DFT results

Au₈Ga₁₄K [I4/mmm] by r2SCAN+rVV10 => largest principal plasma frequency 6.15 eV, range of the plasma energy ħω_p over all directions (highest minus lowest) 2.65 eV
ordered Mg₀.₅Cd₀.₅In [P4/mmm] by r2SCAN+rVV10 => largest principal plasma frequency 9.72 eV
IrLi₂Si₃ [P6₃/mmc] by r2SCAN+rVV10 => largest principal plasma frequency 4.57 eV, range of the plasma energy ħω_p over all directions (highest minus lowest) 0.65 eV
F₃Nb₂O₃ [R3̄m] by r2SCAN+rVV10 => largest principal plasma frequency 3.72 eV
LiIrSn4 [I4/mcm] by r2SCAN+rVV10 => largest principal plasma frequency 3.61 eV, range of the plasma energy ħω_p over all directions (highest minus lowest) 1.75 eV
YRu2Si2 [I4/mmm] by r2SCAN+rVV10 => largest principal plasma frequency 5.60 eV, range of the plasma energy ħω_p over all directions (highest minus lowest) 1.32 eV
CaNa₃Nb₄O₁₂ [Pm] by r2SCAN+rVV10 => largest principal plasma frequency 2.90 eV
Ni₂Sn₂Th [P4/nmm] by r2SCAN+rVV10 => largest principal plasma frequency 4.43 eV, range of the plasma energy ħω_p over all directions (highest minus lowest) 0.68 eV
F₄Nb₃O₅ [P1] by r2SCAN+rVV10 => largest principal plasma frequency 3.04 eV
AuPtSr₂ [Fm3̄m] by r2SCAN+rVV10 => largest principal plasma frequency 5.30 eV